Calculations on Zr_Bi (site 1 of 2) in InBi2Sb3Te9 (P3m1, No. 156) (1 in 6) with HSE06+D3(BJ) (remark: doubtful: it includes the strain energy of another functional's geometry) yield a substitution energy E_sub of -1.50 eV.
With DFT (PBEsol), we obtain for Mg_Zn in ZnAu3Y4 (P4/mmm, No. 123) (1 in 4) a substitution energy E_sub of 0.65 eV.
With PET-MAD-S 1.6 (machine-learned potential), we obtain for Al_Ge in CoTiGe (Pnma, No. 62) (1 in 8) a substitution energy E_sub of 0.71 eV.
With DFT (PBEsol), we obtain for W_Ta in Zn3Ta (P4/mmm, No. 123) (1 in 8) a substitution energy E_sub of 0.90 eV.
With DFT (PBEsol), we obtain for Bi substituting for Sr in Sr3FeN3 (P63/m) (1 in 12) a substitution energy E_sub of 2.32 eV.
Calculations on Ti_V (site 2 of 2) in V2InYO8 (I-4m2, No. 119) (1 in 8) with HSE06 hybrid DFT (remark: doubtful: it includes the strain energy of another functional's geometry) yield a substitution energy E_sub of 1.79 eV.
With r2SCAN meta-GGA, we obtain for La substituting for Sr in SrCa2Ga2 (I4/mmm) (1 in 5) a substitution energy E_sub of -0.11 eV.
With WC, we obtain for Ag substituting for Cu in CuInSi2O6 (R3) (1 in 4) (remark: doubtful: it includes the strain energy of another functional's geometry) a substitution energy E_sub of 0.75 eV.
Calculations on Ca_Sc in ordered Rb0.5K0.5ScS2 (P-6m2, No. 187) (1 in 8) with r2SCAN meta-GGA yield a substitution energy E_sub of 2.17 eV.
With r2SCAN meta-GGA, we obtain for Cu substituting for Ni in MgNiAu6 (P4/mmm) (1 in 4) a substitution energy E_sub of -0.51 eV.
Calculations on Ga_Hf in Hf2S (P6_3/mmc, No. 194) (1 in 16) with DFT (PBEsol) yield a substitution energy E_sub of 0.97 eV.
Calculations on Al_Be in BeSrF4 (P2_1/c, No. 14) (1 in 8) with HSE06 hybrid DFT yield a substitution energy E_sub of 2.78 eV.
Calculations on P substituting for Se in Ti5Se4 (I4/m) (1 in 12) with r2SCAN+SOC (remark: doubtful: it includes the strain energy of another functional's geometry) yield a substitution energy E_sub of 0.27 eV.
With r2SCAN+SOC, we obtain for In substituting for Ge in ZnGeSn2O6 (R3) (1 in 4) a substitution energy E_sub of -1.96 eV.
With DFT (PBEsol), we obtain for Ca_Y (next to 1 Ni and 6 Pt) in NiPt2Y3 (P2_1/m, No. 11) (1 in 12) a substitution energy E_sub of 0.80 eV.
With MACE-MPA-0 (machine-learned potential), we obtain for Bi_Hf (next to 3 N) in Zr3Hf3CN3 (Cm, No. 8) (1 in 9) a substitution energy E_sub of 2.48 eV.
Calculations on As_O in Cu2BaO2 (I4_1/amd, No. 141) (1 in 12) with r2SCAN+D4 yield a substitution energy E_sub of 3.92 eV.
With AM05, we obtain for Hg_Ag in TiAg3NaTe4 (P-43m, No. 215) (1 in 12) (remark: doubtful: it includes the strain energy of another functional's geometry) a substitution energy E_sub of 0.64 eV.
Calculations on P_S (4-fold site) in Pd3S8 (R-3, No. 148) (1 in 24) with GAM (remark: doubtful: it includes the strain energy of another functional's geometry) yield a substitution energy E_sub of -0.13 eV.
Calculations on In substituting for Pd in L12 FePd3 (Pm-3m) (1 in 24) with r2SCAN meta-GGA yield a substitution energy E_sub of -0.58 eV.
With GAM, we obtain for Co_Fe in FeF3 (I4_1/amd, No. 141) (1 in 8) (remark: doubtful: it includes the strain energy of another functional's geometry) a substitution energy E_sub of 3.07 eV.
Calculations on In_Ga (next to 2 As, 1 P and 1 Sb) in Ga6PAs3Sb2 (C2, No. 5) (1 in 24) with DFT (PBEsol) yield a substitution energy E_sub of 0.29 eV.
Calculations on Pb_Cu in SnZnCu2S4 (I-42m, No. 121) (1 in 10) with DFT-LDA (remark: doubtful: it includes the strain energy of another functional's geometry) yield a substitution energy E_sub of 1.73 eV.
Calculations on F_O (next to 4 V) in V2Si2O7 (Fd-3m, No. 227) (1 in 28) with SOGGA11 (remark: doubtful: it includes the strain energy of another functional's geometry) yield a substitution energy E_sub of 1.28 eV.
Calculations on O substituting for N (next to 4 In) in In4GaAlN6 (R3) (1 in 12) with MACE-MPA-0 (machine-learned potential) yield a substitution energy E_sub of -2.92 eV.
With r2SCAN+D3(BJ), we obtain for Hg_Zn in Zn2SrO3 (Immm, No. 71) (1 in 18) a substitution energy E_sub of 3.38 eV.
Calculations on S_O (next to 2 Pt) in PtCa2O4 (Pbam, No. 55) (1 in 16) with GAM (remark: doubtful: it includes the strain energy of another functional's geometry) yield a substitution energy E_sub of 1.38 eV.
Calculations on Re_Ge in C11b MoGe2 (1 in 18) with r2SCAN meta-GGA yield a substitution energy E_sub of 2.90 eV.
Calculations on Si_Al in ordered Ga0.75Al0.25P0.25As0.75 (Pmm2, No. 25) (1 in 4) with HSE06 hybrid DFT yield a substitution energy E_sub of 2.38 eV.
Calculations on Sn_V in CV2 (P-3m1, No. 164) (1 in 18) with MACE-MPA-0 (machine-learned potential) yield a substitution energy E_sub of 2.60 eV.
With SevenNet-0 (machine-learned potential), we obtain for Ni_Al in Al3Pd2Y (P6/mmm, No. 191) (1 in 18) a substitution energy E_sub of 0.26 eV.
With SevenNet-0 (machine-learned potential), we obtain for Hg_Na in N-phase NbNaO3 (1 in 8) a substitution energy E_sub of 3.52 eV.